Computed values

Al1 C2 Hf1 Ta2 in P63/mmc | r²SCAN | enthalpy of formation -0.77 eV per atom
Hf3 Pt4 Sb4 in P-43m | r²SCAN | enthalpy of formation -0.93 eV per atom
Rb2LiNbS4 in Fddd | r²SCAN+rVV10 | magnetic moment 0.00 Bohr magnetons per atom
Na2Cu5Si4O14 in P-1 | r²SCAN+U+rVV10 (remark: the magnetic order is undecided) | maximum magnetic moment on an individual atom 0.73 Bohr magnetons | magnetic polarization J 0.12 T | energy by which FM order is favored over the best competing order -6.7 meV per magnetic atom
TiAl3 in I4/mmm, (114) surface | r²SCAN | γ_surf 1.76 J/m²
FeBeB in Cmcm, (010) surface | r²SCAN | WF 3.78 eV
Sc2 Th1(10-14) surface in R-3m | r²SCAN | γ_surf 1.14 J/m²
Be1 Ca2 O7 Si2 in P-421m | diffusion Monte Carlo on cohesion (with LDA's fixed nodes) | DMC cohesive energy 6.31 eV per atom
Mn3GeC in R-3m, double counting: fixed, bands: pbesol, kelvin: 600 | PBEsol+DMFT at 600 K with a fixed double counting, paramagnetic | charge gap of the paramagnetic DMFT solution 0.0 eV | DFT+DMFT mass enhancement factor 3.02 | coefficient of the T-linear electronic heat capacity per formula unit in DMFT 71.4 mJ/(mol K²) | largest persistent on-site moment along one axis in the paramagnetic DMFT solution 1.23 Bohr magnetons | largest instantaneous local magnetic moment along one axis from DMFT 2.27 Bohr magnetons
Cu2InBS4 in I-42m | r²SCAN | average volume per atom 17.3 Å^3/atom
S1 Si1 Te1(100) surface in P21/c | r²SCAN | γ_surf 0.03 J/m²
Ba1 N2 Th1 in R-3m | HSE | calculated E_gap 0.97 eV